{"formula": "antipolar orthorhombic (Pbca) Hf₀.₅Zr₀.₅O₂ with Sc on 6.25% of cation sites, compensating vacancies on 1.56% and uncompensated vacancies on 1.56% of O sites", "case": "stress-free, one quasi-random Hf15Zr15Sc2O62 cell", "xc": "r²SCAN+rVV10", "average AIM (Bader) charge of Sc [e]": 2.08, "average AIM (Bader) charge of Hf [e]": 2.71, "average AIM (Bader) charge of Zr [e]": 2.62, "average AIM (Bader) charge of O [e]": -1.36}
{"formula": "pristine TiN (100) facet", "case": "C atom (in C9H17HfN2; bonded to H, 2 C and Hf; one of 5 alike) of the adsorbed product of the step HfCp(NMe2)3 → Hf(C5H5)(NMe2)2* + NMe2*, coverage 0.86 per nm²", "xc": "RPBE ΔSCF on r²SCAN+rVV10 geometries", "remark": "its lab check passed, but had no case like this; the program warned about the relaxation's electronic state; the product may have lower forms", "C 1s core-level binding energy (CLBE, Fermi-level reference, aligned to one measured peak) [eV]": 285.31}
{"formula": "Si(100)-(2×1), with one OH and one H on each dimer, and every OH on the same side of the row", "case": "surface O atom (bonded to H, and to Al of the adsorbate; 0.4 Å below the adsorbate-free surface's top heavy atom) beside reacted AlMe3 (split into C2H7AlO (with OH from the slab, on O) and CH3 (on Si)), coverage 0.85 per nm²", "xc": "PBEsol ΔSCF on r²SCAN+rVV10 geometries", "remark": "its lab check passed, but had no case like this; other products may be lower", "O 1s BE (vs. E_vac of the adsorbate-free surface, one-point calibration to experiment) [eV]": 535.38}
{"formula": "amorphous phase of In-Ga-Zn-O with 2:2:1 cation stoichiometry", "case": "O atom (bonded to 1 In, 2 Ga and 1 Zn at 1.88 to 2.34 Å), defect-free, quenched sample 3", "xc": "HSE06 on r²SCAN geometries", "remark": "such values missed their lab check; a learned potential made the glass", "nuclear quadrupole coupling constant C_Q of ¹⁷O [MHz]": 3.82}
{"formula": "gaseous NbCl4⁻", "case": "triplet, anion of: niobium tetrachloride", "xc": "ωB97X-D3(BJ)", "zero-point vibrational energy (ZPVE) [eV]": 0.112, "lowest normal-mode frequency (harmonic) [1/cm]": 61, "ω_max (harmonic) [1/cm]": 364}
{"formula": "amorphous phase of In-Ga-Zn-O with 2:1:2 cation stoichiometry", "case": "O atom (bonded to 1 Ga and 3 Zn at 1.90 to 2.08 Å), defect-free, quenched sample 1", "xc": "r²SCAN with semicore states", "remark": "such values missed their lab check; a learned potential made the glass", "nuclear quadrupole coupling constant C_Q of ¹⁷O [MHz]": -2.52}
{"formula": "amorphous indium-gallium oxide (1:1 In:Ga)", "case": "O atom (neighbours In at 2.11 Å (which has 5 O), In at 2.14 Å (6 O), In at 2.19 Å (5 O), In at 2.55 Å (5 O); 3.18 Å from the defect) at an O vacancy holding one H (charge +1; as H on metal; the missing O was bonded to 3 In; nearest metals In at 2.0 Å, In at 2.2 Å, In at 2.5 Å, Ga at 3.4 Å and In at 3.4 Å)", "xc": "LAK ΔSCF on r²SCAN geometries", "remark": "not checked against measurements; a learned potential made the glass; without the cell's charged background, about 0.2 eV higher per unit of positive charge", "O 1s core-level shift (CLS) from the mean O binding energy in the pristine film [eV]": 0.10}
{"formula": "quartz (SiO₂)", "sg": "P3₂21, no. 154", "case": "Pb substituting for Si (Pb_Si), in its lowest form at each charge", "xc": "HSE06", "remark": "a doubtful state; the supercell may bias an open shell's anisotropy; it may have changed its form; not checked against measurements", "(-1/-2) charge transition level above the VBM at -2% biaxial strain in the (001) plane [eV]": 5.023}
{"formula": "the gas-phase dissociative ionization e⁻ + CrO2Cl(NH2) → CrOCl(NH2)⁺ + O + 2 e⁻", "xc": "r²SCAN-D4//ωB97X-D3(BJ)", "remark": "not checked against measurements; the double hybrid and the other functionals disagree", "E_th (thermochemical, 0 K) [eV]": 13.94}
{"formula": "fluorine-doped silicate glass (SiOF) with 7 at% F (Si₃₆F₈O₆₈ supercell)", "case": "one HF molecule", "xc": "transition-state theory on r²SCAN on r²SCAN+rVV10 geometries", "remark": "not checked against measurements; the glass is a bond-switching model; may hold only below about 10^4 Pa; uncertain by an order of magnitude or more; a real film may be far more permeable; in some cells the gas only turns or shifts at the saddle", "common logarithm of the infinite-dilution permeability in mol m⁻¹ s⁻¹ Pa⁻¹ at T = 25 °C (median of 5 supercells)": -16.0}
{"formula": "wurtzite-phase Al₀.₆₇Sc₀.₃₃N(0001) layer between two platinum (111) contacts held at the same potential", "case": "8 cation planes thick, ordered alloy with zigzag chains of the rarer cation, fcc Pt strained to fit the film, abrupt single-domain model, with 2/3 N added for each outermost cation at its top interface, polarized away from the top interface", "xc": "HSE06 band edges on the r²SCAN+rVV10 line-up", "remark": "this method missed its lab check; an electrode reconstructed", "electron Schottky barrier height with polarization pointing away from the interface [eV]": 2.67, "Schottky barrier for electrons Φ_Bn (P toward the contact) [eV]": 2.47, "depth of the valence-band maximum below the electrode Fermi level (P away from the interface) [eV]": 1.51, "hole SBH at the interface on the head side of the polarization vector [eV]": 1.71}
{"formula": "amorphous Si₃N₄ with surface densities of 4.3 NH₂ and 4.3 NH per nm²", "case": "(ethylcyclopentadienyl)(pyrrolyl)ruthenium adsorbed, 1.16 nm² cell", "xc": "r²SCAN+rVV10", "remark": "one patch of a glass that a learned potential made; the slab has a lower form", "supercell dipole moment change due to adsorption, positive when the positive end points to the vacuum [e Å]": 0.28, "ZPVE contribution to the adsorption energy [eV]": 0.04, "adsorption entropy ΔS_ads at 250 °C and 1 bar, harmonic approximation [J/(mol K)]": -191}
{"formula": "intermediate in the aqueous cleavage of the Si-Cl bond of SiH3-Cl by F⁻", "case": "3 further explicit waters, etchant at 1 mol/L, associative path; at this point: adduct", "xc": "B3LYP-D4/C-PCM", "r(Si–Cl_leaving) [angstrom]": 2.674, "d(Si–F) of the new bond [angstrom]": 1.706, "angle subtended at the central atom by the added group and the leaving group [degrees]": 179}
{"formula": "Co", "sg": "P6₃/mmc, no. 194", "case": "freestanding 0.43-nm-thick (101̄0)-oriented thin film, 4 atomic layers, both faces Co-terminated and cut 0.71 Å above the next layer, 300 K, current along [0001]", "xc": "PBEsol", "remark": "not checked against measurements", "ballistic conductance normalised to width [G₀/nm]": 7.03, "area-normalized ballistic conductance [×10¹⁵ S/m²]": 1.28, "ballistic conductance per unit area relative to bulk": 0.925, "σ/σ_bulk (same constant τ)": 0.855, "G↑/(G↑ + G↓) in the ballistic limit (↑ = majority spin) [%]": 32}
{"formula": "amorphous gallium-zinc oxide (1:2 Ga:Zn)", "case": "Zn atom (neighbours O at 1.96, 1.98, 1.99 and 2.02 Å; nearest metal Zn at 2.91 Å; 2.9 Å from the defect) at interstitial H (charge 0; as H on metal; nearest metals Zn at 1.6 Å, Zn at 1.7 Å, Ga at 2.6 Å, Zn at 2.7 Å and Zn at 2.9 Å)", "xc": "r²SCAN", "remark": "a learned potential made the glass; the structure isn't a minimum in HSE06; the isotropic part lacks core polarization; this form is never the stable one in HSE06", "isotropic value of the ⁶⁷Zn hyperfine A tensor [MHz]": -6.7, "principal ⁶⁷Zn hyperfine coupling constant of smallest magnitude [MHz]": -6.0, "zinc-67 principal hyperfine parameter A of intermediate magnitude [MHz]": -6.6, "principal value of A(⁶⁷Zn) with the largest magnitude [MHz]": -7.3}
{"formula": "amorphous phase of In-Ga-Zn-O with 4:2:3 cation stoichiometry", "case": "In atom (bonded to 5 O; 3.67 Å from the defect) at interstitial H (charge -1; as a hydroxyl; nearest metals In at 2.4 Å, In at 2.5 Å, Ga at 2.9 Å, Ga at 2.9 Å and In at 3.1 Å)", "xc": "LAK on r²SCAN geometries", "remark": "such values missed their lab check, which had only other elements; a learned potential made the glass; it may ionize in a larger cell; metals trap two of the electrons, and in HSE06 such forms are almost never as stable as charge +1; includes a lasting rearrangement of the glass", "¹¹⁵In quadrupolar coupling constant C_Q [MHz]": 114}